First-principles data

- AuSb [R-3m], (11-20) surface, film 6.1 angstroms in thickness: HSE (remark: doubtful: it includes the strain energy of another functional's geometry) surface energy γ 0.65 J/m^2
- M'-type YbTaO4, (010) surface, film 5.3 angstroms in thickness: r²SCAN (remark: 4f levels left out) VBM depth below vacuum 8.14 eV
- ZrCoPt2 [I4/mmm], (100) surface, film 5.8 angstroms in thickness: HSE mean density of states in a window of roughly ±0.2 eV centred on EF 0.462 states/eV per atom, degree of spin polarisation around EF -10.05 %, maximum site-projected spin moment 2.296 Bohr magnetons
- RbBeI3 [C2/m]: HSE computed Eg 4.92 eV
- Hf2RhAu3 [P4mm], (110) surface, 7.4 Å film: HSE workfunction 4.55 eV
- ordered Ba0.75Sr0.25 [C2/m], (100) surface, film 15.3 angstroms in thickness: HSE workfunction 2.32 eV
- Ag5Se4 [I4/m]: GGA-PBEsol mean density of states in a window of roughly ±0.4 eV centred on EF 0.464 states/eV per atom
- Ta6Mo5Co [Immm], neutral molybdenum monovacancy (VMo) (site 3 of 3), 24-atom simulation cell, with respect to the elemental phases: SevenNet-l3i5 (machine-learned potential) formation energy E_f 2.62 eV
- HfN [P6_3/mmc], (11-20) surface, film 7.9 angstroms in thickness: GGA-PBEsol mean density of states in a window of roughly ±0.2 eV centred on EF 0.331 states/eV per atom
- Ga2SSeTe [Cm], (010) surface, 5.8 Å film: HSE computed Eg 2.62 eV
- Hf3TiS7Se [Cm], neutral antisite selenium on the sulfur sublattice (SeS) (site 3 of 7), 36-atom simulation cell, with respect to the elemental phases: HSE06+D3(BJ) (remark: doubtful: it includes the strain energy of another functional's geometry) formation energy E_f 0.50 eV
- Ga3AlAs4 [R3m], neutral Al vacancy (site 1 of 2), 48-atom cell: r²SCAN average outward relaxation of the first-neighbor shell around the defect -0.193 angstrom, maximum atomic displacement in the host lattice 0.210 angstrom
- inverse perovskite Ba3GeO [Pnma], (100) surface, film 3.8 angstroms in thickness: MACE-MPA-0 (machine-learned potential) surface energy γ 0.41 J/m^2
- Ti8C3N2 [C2/m], substitutional bismuth on the titanium site (BiTi) (next to 3 C and 1 N), 1 of 16 replaced: GGA-PBEsol mean density of states in a window of roughly ±0.4 eV centred on EF 0.527 states/eV per atom
- Tl3InTe2 [Cm]: r²SCAN (remark: doubtful: it includes the strain energy of another functional's geometry) mixing energy relative to In2Te and Tl2Te in the P63/mmc structure 2.783 meV atom⁻¹
- SnGe13 [Imm2], neutral germanium monovacancy (VGe) (site 3 of 7), periodic cell with 28 atoms: HSE (remark: doubtful: a label or description may not fit the structure that was computed) mean density of states in a window of roughly ±0.4 eV centred on EF 0.179 states/eV per atom